HSE06 hybrid DFT gives Ba₂N₃V (Cmce) a computed bandgap energy of 2.40 eV.
r²SCAN+rVV10 gives Cu₄NaSb₂ (R3̄m) a mean atomic volume of 18.5 Å³/atom.
HSE06 hybrid DFT predicts that MgO₅V₂ (Cmcm) has a magnetic moment of 0.00 μ_B/atom.
r²SCAN+rVV10 predicts that the (301) surface of PdInSn2 (Cmce) has an electron work function of 4.38 eV.